DFT results

the hcp Ru(0001) / 3 atomic planes of Ta-terminated rock-salt TaN(111) / CsCl-type NiAl(110) junction (listed from the bottom up, matched at 21:16:11 surface cells, strained by up to 2.9%, each crystal's close-packed rows turned from the last one's by 11° then 11°) was studied in r²SCAN (remark: an idealized interface), where its net charge per unit area of the bottom Ru from Bader analysis equals -5.7 e/nm², its Bader charge per area on the TaN (positive = electron deficit) equals 7.2 e/nm² and its net charge per unit area of the upper NiAl from Bader analysis equals -1.5 e/nm².

the gas-phase ion-pair process e⁻ + Al(OAc)3 → Al(OAc)2⁺ + OAc⁻ + e⁻ was studied in PBE0-D3(BJ)//ωB97X-D3(BJ) (remark: not checked against measurements), where its thermodynamic threshold (T = 0 K) equals 8.17 eV.

Within HSE, La on Hf's site in HfSiO4 in I41/amd (in its lowest form at each charge) (remark: the supercell may bias an open shell's anisotropy; not checked against measurements) is found to have a change in charged-state formation energy at E_F = VBM, q = +1, hydrostatic ΔV/V = -1.5% of 418 meV, a change in charged-state formation energy at E_F = VBM, q = +1, hydrostatic ΔV/V = +1.5% of -413 meV, an E_form(ε_biax = -2%) − E_form(ε_biax = 0), (001) plane, q = +1, E_F = E_V of 593 meV, an E_form(ε_biax = +2%) − E_form(ε_biax = 0), (001) plane, q = +1, E_F = E_V of -524 meV, a change in defect formation energy at -1% strain under uniaxial stress along [100] for charge state +1, most favorable orientation, Fermi level at the VBM of 134 meV and a change in defect formation energy at +1% strain under uniaxial stress along [100] for charge state +1, most favorable orientation, Fermi level at the VBM of -136 meV.

The band of the rock of CH3 bonded to Si (the highest in wavenumber of 3 such; 3 modes per cell) at the reacting site after the step Si-H* + SiMe3Cl → Si-SiMe3* + HCl on H-passivated Si(100)-2×1 surface made up of H–Si–Si–H dimers (1.2 nm² cell) was studied in GGA-PBEsol (remark: not checked against measurements; the product may have lower forms), where its out-of-plane IR intensity per cell equals 77 km/mol.

the gas-phase dissociative ionization e⁻ + S(OMe)2 → S(OMe) + OCH3⁺ (rearranged) + 2 e⁻ was studied in CCSD(T)//ωB97X-D3(BJ) (remark: not checked against measurements), where its thermodynamic threshold (T = 0 K) equals 9.90 eV.

the reaction MoH2Cp2(g) + 5 N2H4(g) → Mo(s) + 10 HCN(g) + 11 H2(g) was studied in rev-vdW-DF2 (remark: this method missed its lab check, putting depositions too far uphill), where its electronic reaction energy ΔE_r equals 10.83 eV, its ΔG at 200 °C with each gas at 1 bar equals -2.22 eV, its ΔG at 300 °C with each gas at 1 bar equals -4.34 eV and its ΔG at 400 °C with each gas at 1 bar equals -6.49 eV.

Within transition-state theory on optB88-vdW//r²SCAN+rVV10, tetrakis(dimethylamido)hafnium adsorbed on a full inhibitor layer of 3-hexyne (bound by hexyne → C6H9* + ½ H2; 2.8 per nm²) on clean (100) surface of TiN (1.78 nm² cell, gas at 10 Pa) (remark: not checked against measurements; its electronic state is in doubt; with estimated vibrations) is found to have a log10 of the equilibrium fractional coverage by the intact molecule at 250 °C, ignoring reactions of -7.2.

Within ωB97M(2)//PBE0-D3(BJ), the gas-phase reaction GeMe3(NHiPr) → GeHMe3 + HN=CMe2 (remark: not checked against measurements) is found to have a reaction enthalpy change, ΔH_rxn (298 K) of 89.7 kJ mol⁻¹.

A Ga atom (neighbours O at 1.81, 1.85, 1.87 and 1.95 Å; nearest metal In at 2.96 Å) in amorphous In-Ga-Zn-O (In:Ga:Zn = 3:1:1) (defect-free, quenched sample 4) was studied in HSE06 ΔSCF on r²SCAN geometries (remark: not checked against measurements; a learned potential made the glass), where its Ga 2p binding energy relative to the average for gallium in the defect-free film equals 0.51 eV.

Within PBEsol on HSE06 geometries, a Cu–C defect pair (Cu_i–C_Si) in α-quartz SiO2 in P3221 (charge +2, spin 1/2, about C1 symmetry, nucleus: O with 2 Si at 1.65 to 1.68 Å and 1 Cu at 2.14 Å, 2.14 Å from the atom with the most spin) is found to have a ¹⁷O isotropic hyperfine coupling constant of -43.7 MHz, an axial component of the ¹⁷O hyperfine tensor, (A∥ − A_iso)/2 of -17.1 MHz, a ¹⁷O quadrupolar coupling constant C_Q of 4.78 MHz and a ∫(ρ↑ − ρ↓) dV over the atom's Voronoi cell of 0.099 electrons.

Within transition-state theory with Eckart tunneling on PBE0-D3(BJ)//ωB97X-D3(BJ), the gas-phase abstraction WH2Cp2 + Cl → WHCp2 + HCl (remark: not checked against measurements; in ωB97M-V at 300 °C it's limited by collisions, so only an upper bound; overstated, as the saddle lies below the reactants; strong spin-orbit coupling is left out) is found to have a log10(k_∞/cm³ molecule⁻¹ s⁻¹) at 100 °C of -9.4, a log10(k_∞/cm³ molecule⁻¹ s⁻¹) at 200 °C of -9.4, a log10(k_∞/cm³ molecule⁻¹ s⁻¹) at 300 °C of -9.3 and a log10(k_∞/cm³ molecule⁻¹ s⁻¹) at 400 °C of -9.3.

Within ωB97M-V//ωB97X-D3(BJ), gaseous SnClBr2 (name: dibromochlorotin) is found to have a contribution of bromine 4p atomic orbitals to the molecular orbital that loses an electron on vertical ionization of 34 %, a contribution of tin 5s atomic orbitals to the molecular orbital that loses an electron on vertical ionization of 26 %, a contribution of tin 5p atomic orbitals to the molecular orbital that loses an electron on vertical ionization of 24 %, a contribution of chlorine 3p atomic orbitals to the molecular orbital that loses an electron on vertical ionization of 13 % and a r_rms (ionized orbital, vertical ionization) of 2.2 Å.